Compound	Case	Theory	Distance from the yttrium centre to a ligand hydrogen atom [Å]	Smallest yttrium–nitrogen internuclear separation (central atom to ligand) [Å]	Largest Y–N separation between centre and ligand [Å]	Smallest angle between Y–H and Y–N bonds at the same Y atom [°]	Widest H–Y–N angle [°]	∠N–Y–N [°]
gaseous YH(NEtMe)2⁻	doublet, anion of: bis(ethylmethylamido)hydridoyttrium	ωB97X-D3(BJ)	2.071	2.180	2.193	107	111	107